DFT results

We ran r2SCAN on r2SCAN+rVV10 geometries on an Al atom (in C2H6Al; bonded to 2 C, and to 2 O of the surface) of the adsorbed product of the step AlMe3 → AlMe2* + Me* on pristine rutile TiO₂(110) (adsorbed at an areal density of 0.87/nm²) (remark: the product may have lower forms) and found that its Bader charge of Al (ground state) is 2.36 e, its Bader charge of Al (with the core hole, counting its charge) is 2.57 e and its adsorbate's gain of Bader electrons with the core hole (which overstates the charge transfer) is 0.27.

When an Al atom (in C4H10AlO; bonded to O and C, and to Ge of the surface) of the adsorbed product of the step Ge-H* + AlMe2(OiPr) → Ge-AlMe(OiPr)* + CH4 on H–Ge(100)(2×1) with one Ge–H bond per dimer atom (adsorbed at an areal density of 0.78/nm²) is calculated with r2SCAN on r2SCAN+rVV10 geometries (remark: the product may have lower forms), the Bader charge of Al (ground state) is 2.17 e, the Bader charge of Al (with the core hole, counting its charge) is 1.70 e and the adsorbate's gain of Bader electrons with the core hole (which overstates the charge transfer) is 1.02.

We ran r2SCAN on a complex of a Sc-for-Al substitution and a missing N atom in aluminum nitride (charge state +3) and found that its Bader charge of Al (mean over 2 atoms 3.3 Å from the defect's centre) is 2.40 e, its Bader charge of N (mean over 2 atoms 3.6 Å from the defect's centre) is -2.39 e and its Bader charge of N (one atom 5.1 Å from the defect's centre) is -2.44 e.

We ran r2SCAN on r2SCAN+rVV10 geometries on a surface Al atom (bonded to 5 O, and to F of the adsorbate; 0.9 Å below the adsorbate-free surface's top heavy atom) beside intact adsorbed WF6 on Al₂O₃ (amorphous, bare surface) (adsorbed at an areal density of 0.90/nm²) (remark: one small patch, and a learned potential made the glass; partly dissociated, with a bond stretched by over 18%; at best metastable, as a reacted form is lower) and found that its Bader charge of Al (ground state) is 2.52 e and its Bader charge of Al (with the core hole, counting its charge) is 3.02 e.

When cleavage fracture on a (111) plane decorated with Al_Cu substitutional defects in copper (Fm-3m, #225) (9.04 Al atoms/nm² (1 per 2 primitive in-plane cells), charge-neutral supercell, cleavage plane between atomic layers 2.06 Å apart, Al in the crystal prior to cleavage) is calculated with r2SCAN, the Bader charge of Al is 1.36 e, the shortest Al-Al distance is 2.527 Å and the expansion normal to the sheet is 0.12 Å.

When an Al atom (bonded to 4 O at 1.79 to 2.08 Å; 1.9 Å from the defect's centre; 2.9 Å into the amorphous Al2O3 from the electrode's outer plane) at an O vacancy (3.7 Å into the amorphous Al2O3 from the electrode's outer plane) in a stack of Mo(110)/amorphous Al₂O₃/Mo(110) with an excess of 6.2 O atoms nm⁻² is calculated with r2SCAN (remark: one small model of the interface; the stack has a lower, rebuilt form), the Bader charge of Al (ground state) is 2.36 e and the gain of electrons on the atom with a core hole (in the bands within about 1 eV of the Fermi level) is 0.14.

We ran r2SCAN on Al on Ge's site next to Si on Ge's site in α-quartz GeO2 (P3121) (charge -1, atom: Al with 4 O at 1.74 to 1.75 Å, part of the defect) and found that its Bader charge of Al (ground state) is 2.50 e.

When a surface Al atom (bonded to 6 Al, and to F of the adsorbate; 0.4 Å above the adsorbate-free surface's top heavy atom) beside intact adsorbed WF6 on Al(111) (clean surface) (adsorbed at an areal density of 0.91/nm²) is calculated with r2SCAN on r2SCAN+rVV10 geometries (remark: partly dissociated, with a bond stretched by over 18%; at best metastable, as a reacted form is lower), the Bader charge of Al (ground state) is 0.78 e and the Bader charge of Al (with the core hole, counting its charge) is -0.38 e.

When an Al atom (in C2H6Al; bonded to 2 C, and to 2 O and 2 Mg of the surface) of the adsorbed product of the step AlMe3 → AlMe2* + Me* on bare (100) face of MgO (adsorbed at an areal density of 0.71/nm²) is calculated with r2SCAN on r2SCAN+rVV10 geometries (remark: the product may have lower forms), the Bader charge of Al (ground state) is 2.33 e, the Bader charge of Al (with the core hole, counting its charge) is 2.45 e and the adsorbate's gain of Bader electrons with the core hole (which overstates the charge transfer) is 0.32.

We ran r2SCAN on an Al atom (bonded to 5 O at 1.81 to 1.95 Å; bonded to the added O; 3.0 Å into the amorphous Al2O3 from the electrode's outer plane) at interstitial O (1.3 Å outside the electrode's outer plane) in a stack of W(110)/amorphous Al₂O₃/W(110) with an excess of 6.2 O atoms nm⁻² (remark: one small model of the interface; the stack has a lower, rebuilt form) and found that its Bader charge of Al (ground state) is 2.60 e and its gain of electrons on the atom with a core hole (in the bands within about 1 eV of the Fermi level) is 0.00.